Simulation summary

With r2SCAN, we obtain for HfAl3C3Si [R3m] a near-Fermi-level density of states (DOS, window half-width ≈ 0.2 eV) of 0.443 states/eV per atom. Calculations on C₁₂H₂₈NiP₂Se₄ [P2₁/c, no. 14] (at 3 GPa) with r²SCAN-L yield a theoretical E_gap of 1.1 eV. With HSE06+D3, we obtain for C₂N₄O₄S₃ [C2/c, no. 15] (-3% biaxial strain in the (001) plane, other dimensions held) a mean nearest-neighbour (NN) spacing of 1.370 angstrom, a minimum first-shell distance around N of 1.218 angstrom and a distance from nitrogen to the furthest atom in its first coordination sphere of 1.562 angstrom. Calculations on AgZn5 [Cmmm] with HSE12s yield a near-Fermi-level density of states (DOS, window half-width ≈ 0.2 eV) of 0.281 states/eV per atom and a total energy with respect to the P6̄2m structure of 50.38 meV/atom. With MACE-MPA-0+D3(BJ) (machine-learned potential), we obtain for MoH₃F₃ [R3m, no. 160] (at 12 GPa) a cell volume per atom of 8 A^3/atom. Calculations on CClN [Pmmn] (at 1.5 GPa) with PBEsol+D3(BJ) yield an electron band mass of 0.79 m_e. Calculations on Ga₂B₄AsSb₅ [Pmm2, no. 25] with PBEsol yield a bulk modulus B_0 of 86 GPa. With PBEsol, we obtain for Pd₂InSn [Pmmm, no. 47] a near-Fermi-level density of states (DOS, window half-width ≈ 0.4 eV) of 0.416 states/eV per atom. With MACE-MPA-0+D3(BJ) (machine-learned potential), we obtain for Cs₂O₈IBr [I4̄m2, no. 119] a cell volume per atom of 22 A^3/atom. Calculations on Pd4Ni4Si3Ge [I4mm] with optB88-vdW yield a near-Fermi-level density of states (DOS, window half-width ≈ 0.4 eV) of 0.194 states/eV per atom. Calculations on NiVO₃ [R3̄, no. 148] with GAM (remark: doubtful: it includes the strain energy of another functional's geometry) yield a heat of formation of -1.3 eV atom⁻¹. With WC, we obtain for NaBaP [F4̄3m, no. 216] a median optical transition energy E_med of 3.489 eV.